Calculated properties

KGaP4O12 (C2/m) (at a temperature of 300 K) was studied in r2SCAN, where its lattice thermal conductivity within one 100 nm grain (a) equals 1.9 W/(m K), its lattice thermal conductivity within one 100 nm grain (b) equals 0.89 W/(m K) and its lattice thermal conductivity within one 100 nm grain (c) equals 1.6 W/(m K).
Within r2SCAN, SrMg2(PO4)2 (P-3) (at a temperature of 300 K) is found to have a lattice thermal conductivity within one 100 nm grain (a) of 2.1 W/(m K), a lattice thermal conductivity within one 100 nm grain (b) of 2.1 W/(m K) and a lattice thermal conductivity within one 100 nm grain (c) of 1.8 W/(m K).
strontium metaborate (SrB2O4) (Pbcn) (at a temperature of 300 K) was studied in r2SCAN, where its lattice thermal conductivity within one 100 nm grain (a) equals 2.7 W/(m K), its lattice thermal conductivity within one 100 nm grain (b) equals 10 W/(m K) and its lattice thermal conductivity within one 100 nm grain (c) equals 1.9 W/(m K).
Within r2SCAN, CsCaP3O9 (Pnma) (at a temperature of 300 K) is found to have a lattice thermal conductivity within one 100 nm grain (b) of 0.87 W/(m K) and a lattice thermal conductivity within one 100 nm grain (c) of 0.77 W/(m K).